With r²SCAN, we obtain for ordered Mg₀.₁₂₅Cd₀.₈₇₅O [P3m1] (remark: signs depend on the cell's orientation) a piezoelectric matrix element e15 (stress-charge form) of -0.46 C/m², a piezoelectric matrix element e22 (stress-charge form) of 0.08 C/m², a piezoelectric matrix element e31 (stress-charge form) of -0.61 C/m² and a piezoelectric matrix element e33 (stress-charge form) of 1.59 C/m². Calculations on LiZnSb [F-43m] with r²SCAN (remark: signs depend on the cell's orientation) yield a piezoelectric matrix element e14 (stress-charge form) of 0.70 C/m². Calculations on ordered PbZr₀.₈Ti₀.₂O₃ [Cm] with r²SCAN (remark: signs depend on the cell's orientation) yield a piezoelectric matrix element e31 (stress-charge form) of 2.06 C/m², a piezoelectric matrix element e32 (stress-charge form) of -0.25 C/m², a piezoelectric matrix element e33 (stress-charge form) of -4.16 C/m² and a piezoelectric matrix element e35 (stress-charge form) of 1.02 C/m². With r²SCAN+U and HSE06, we obtain for melilite-type Sr₂CoGe₂O₇ (remark: signs depend on the cell's orientation) a piezoelectric matrix element e14 (stress-charge form) of 0.13 C/m² and a piezoelectric matrix element e36 (stress-charge form) of -0.04 C/m². Calculations on Ag₂BeSiSe₄ [I-4] with r²SCAN (remark: signs depend on the cell's orientation) yield a piezoelectric matrix element e14 (stress-charge form) of 0.32 C/m², a piezoelectric matrix element e15 (stress-charge form) of -0.01 C/m², a piezoelectric matrix element e31 (stress-charge form) of 0.01 C/m² and a piezoelectric matrix element e36 (stress-charge form) of -0.01 C/m². Calculations on Ag₂ZnSiTe₄ [I-4] with r²SCAN+rVV10 and r²SCAN (remark: signs depend on the cell's orientation) yield a piezoelectric matrix element e14 (stress-charge form) of 0.15 C/m², a piezoelectric matrix element e15 (stress-charge form) of 0.00 C/m², a piezoelectric matrix element e31 (stress-charge form) of -0.03 C/m² and a piezoelectric matrix element e36 (stress-charge form) of -0.03 C/m². With r²SCAN+U and HSE06, we obtain for SrCaNiWO₆ [Pc] (remark: signs depend on the cell's orientation) a piezoelectric matrix element e31 (stress-charge form) of 0.08 C/m², a piezoelectric matrix element e32 (stress-charge form) of -0.18 C/m², a piezoelectric matrix element e33 (stress-charge form) of 0.03 C/m² and a piezoelectric matrix element e35 (stress-charge form) of -0.08 C/m². With r²SCAN, we obtain for Cu4CdZnSn2S8 [P-42m] (remark: signs depend on the cell's orientation) a piezoelectric matrix element e14 (stress-charge form) of 0.27 C/m² and a piezoelectric matrix element e36 (stress-charge form) of 0.13 C/m².